Simulation summary

crystal, system, functional, remark, "log10 D (cm²/s) at 100 °C, EF at the CBM, with trapping in charge state 0", "log10 D (cm²/s) at 200 °C, EF at the CBM, with trapping in charge state 0", "log10 D (cm²/s) at 300 °C, EF at the CBM, with trapping in charge state 0", "log10 D (cm²/s) at 400 °C, EF at the CBM, with trapping in charge state 0"
O vacancy in a-InGaZnO₄ (quench rate 270 K/ps), mean over samples, HISS + transition-state theory with r2SCAN prefactors, a learned potential made the glass; not checked against measurements, -27.0, -21.5, -17.9, -15.3